Simulation summary

NaScTe2 in R-3m | r²SCAN shifted to the HSE06 gap + SOC | index of refraction at 589 nm for light polarized perpendicular to the c-axis 3.61 | refractive index nc at 589 nm 2.90
In2SiTe in I-42d | r²SCAN+rVV10 shifted to the HSE06 gap | index of refraction at 589 nm for light polarized perpendicular to the c-axis 4.42 | refractive index nc at 589 nm 4.52
Ga2MoO4(SeO3)2 in Pnma | r²SCAN shifted to the HSE06 gap | refractive index na at 589 nm 1.91 | refractive index along the b axis at 589 nm 2.08 | refractive index nc at 589 nm 1.94
Sc2Te3 (scandium sesquitelluride) in R-3m | r²SCAN+rVV10 shifted to the HSE06 gap | index of refraction at 589 nm for light polarized perpendicular to the c-axis 4.36 | refractive index nc at 589 nm 3.81
C11H23N3OS2 in P-1 | r²SCAN+rVV10 shifted to the HSE06 gap | refractive index at 589 nm nearly normal to the ab plane 1.67 | RI at 589 nm (vibration direction 39° from a) 1.78 | principal refractive index at 589 nm (35° from b) 1.84
K2Y4Cu4Se9 in C2/m | r²SCAN shifted to the HSE06 gap | RI at 589 nm (vibration direction 20° from a) 2.79 | refractive index along the b axis at 589 nm 2.83 | n (λ = 589 nm, E at 39° to c) 2.99
PbInSeI in R3m | r²SCAN shifted to the HSE06 gap + SOC | index of refraction at 589 nm for light polarized perpendicular to the c-axis 3.82 | refractive index nc at 589 nm 4.08
C28H34N4 in P-1 | r²SCAN+rVV10 shifted to the HSE06 gap | RI at 589 nm (vibration direction 33° from a) 1.57 | n (λ = 589 nm, E at 39° to c) 1.83 | principal refractive index at 589 nm (40° from b) 2.03
CaVBr4 in C2/m | r²SCAN+U+rVV10 shifted to the HSE06 gap | refractive index n at 589 nm for polarisation normal to (100) 1.85 | refractive index nc at 589 nm 1.90 | refractive index along the b axis at 589 nm 1.90
Rb3Mn2Br2Cl5 in I4/mmm | r²SCAN+U+rVV10 shifted to the HSE06 gap | index of refraction at 589 nm for light polarized perpendicular to the c-axis 1.76 | refractive index nc at 589 nm 1.77
BaSnSeS in P6_3mc | r²SCAN+rVV10 shifted to the HSE06 gap | index of refraction at 589 nm for light polarized perpendicular to the c-axis 3.78 | refractive index nc at 589 nm 3.12
CsCuF6 in R-3m | r²SCAN shifted to the HSE06 gap | index of refraction at 589 nm for light polarized perpendicular to the c-axis 1.95 | refractive index nc at 589 nm 2.06
C11H7O3Re in P-1 | r²SCAN+rVV10 shifted to the HSE06 gap | principal refractive index at 589 nm (29° from b) 1.92 | RI at 589 nm (vibration direction 43° from a) 1.97 | n (λ = 589 nm, E at 37° to c) 2.06
Th(C2O4)2·4H2O in C2/c | r²SCAN+rVV10 shifted to the HSE06 gap | refractive index along the b axis at 589 nm 1.60 | RI at 589 nm (vibration direction 16° from a) 1.63 | n (λ = 589 nm, E at 43° to c) 1.70
EuMg2OsH8 in P-3m1 | r²SCAN shifted to the HSE06 gap | index of refraction at 589 nm for light polarized perpendicular to the c-axis 2.23 | refractive index nc at 589 nm 2.18
Rb3La2PuSe6 in C2/m | r²SCAN+rVV10 shifted to the HSE06 gap | refractive index at 589 nm nearly normal to the ab plane 2.09 | refractive index along the b axis at 589 nm 2.23 | RI at 589 nm (vibration direction 3° from a) 2.23
Fr2UCl6 in P-3m1 | r²SCAN+U shifted to the HSE06 gap | index of refraction at 589 nm for light polarized perpendicular to the c-axis 1.75 | refractive index nc at 589 nm 1.73
(C4H6O6)(C4H4N2) in P1 | r²SCAN+rVV10 shifted to the HSE06 gap | RI at 589 nm (vibration direction 47° from a) 1.49 | n (λ = 589 nm, E at 41° to c) 1.73 | principal refractive index at 589 nm (37° from b) 1.79
CaTmInCl6 in P-31c | r²SCAN+rVV10 shifted to the HSE06 gap | index of refraction at 589 nm for light polarized perpendicular to the c-axis 1.84 | refractive index nc at 589 nm 1.83
2H-niobium(IV) sulfide | r²SCAN+rVV10 shifted to the HSE06 gap | index of refraction at 589 nm for light polarized perpendicular to the c-axis 3.20 | refractive index nc at 589 nm 2.20
RbPb2BiCl8 in P2/m | r²SCAN+rVV10 shifted to the HSE06 gap | n (λ = 589 nm, E at 30° to c) 1.99 | refractive index along the b axis at 589 nm 2.04 | RI at 589 nm (vibration direction 31° from a) 2.07
CsK2TcBr8 in P2/m | r²SCAN+rVV10 shifted to the HSE06 gap | refractive index na at 589 nm 0.05 | index of refraction at 589 nm for light polarized perpendicular to the ab-plane 2.14 | refractive index along the b axis at 589 nm 2.21
C20H14Co in P-1 | r²SCAN+rVV10 shifted to the HSE06 gap | principal refractive index at 589 nm (8° from b) 1.63 | index of refraction at 589 nm for light polarized perpendicular to the ab-plane 1.87 | RI at 589 nm (vibration direction 26° from a) 2.10
Li6Ru2O7 in P-1 | r²SCAN shifted to the HSE06 gap | principal refractive index at 589 nm (3° from b) 0.41 | refractive index nearly perpendicular to (100) at a wavelength of 589 nm 0.74 | n (λ = 589 nm, E at 5° to c) 2.14